First-principles data

* TaCo2B2 [No. 12]: r2SCAN density 10.96 g/cm³, energy above competing phases 107 meV/atom, cohesive energy 6.35 eV/atom, states at Fermi level 0.37 per eV per atom
* Ag8In8Te15Br [No. 5]: HSEsol computed band gap 0.00 eV
* La4Sn2Br3 [No. 164]: optB86b-vdW net magnetic moment 0.00 μB/atom
* Cs2PdC2 [No. 164]: the study of doping limits (r2SCAN, against HSE06's band edges) n-type doping limit below the conduction-band bottom -0.10 eV, p-type doping limit above the valence-band top 0.92 eV
* KIn4 [No. 139], face: (0 0 1): r2SCAN+rVV10, with faces that a learned potential relaxed and DFT didn't formation energy of a 5 nm particle, from slabs that a learned potential relaxed and DFT didn't -0.101 eV per atom
* zinc silicate phase II, N at the O position (NO): r2SCAN, against HSE06's band edges defect's donor level, below the conduction-band bottom 3.73 eV, depth of N's deepest level 1.67 eV, defect's acceptor level, above the valence-band top 3.07 eV
* Zr4C3 [No. 12]: r2SCAN shear modulus 114 GPa, Young's modulus 282 GPa
* bismuth selenite [No. 14]: r2SCAN depth of the self-trapped electron's level 3.31 eV, electron self-trapping energy 1.31 eV, self-trapping energy of an electron on a metal or metalloid 0.00 eV